β-gallium sesquioxide, interstitial gallium, charge +1, atom: O with 4 Ga at 1.93 to 2.12 Å, 2.0 Å from the defect; r²SCAN ΔSCF (remark: such values missed their lab check); O 1s XPS chemical shift vs. the equivalent site in the defect-free crystal 0.89 eV; O 1s core-level binding energy shift relative to the average over O sites in the perfect crystal 0.66 eV; initial-state contribution to the O 1s core-level shift relative to the same site in the perfect crystal 1.20 eV; final-state contribution to the O 1s core-level shift relative to the same site in the perfect crystal -0.31 eV